optB86b-vdW predicts that an AlS monolayer with the GaSe structure on polar monolayer Ga₂S₃ with the α-In₂Se₃ structure (1×1-on-1×1 cell matching, polar layer strained to fit, polarization pointing away from the AlS overlayer (GaSe type) on its sixfold side) (remark: not checked against measurements; this method probably binds layers somewhat too strongly) has an interlayer binding energy E_b of 20.26 meV/Å².